DFT results

NaCl-type ZnO with 1 Be substituted for Zn per 16 formula units, at equilibrium lattice parameters | r2SCAN+rVV10 (remark: not checked against measurements) | energy relative to 0.937 wurtzite ZnO + 0.063 wurtzite BeO: 242.1 meV per formula unit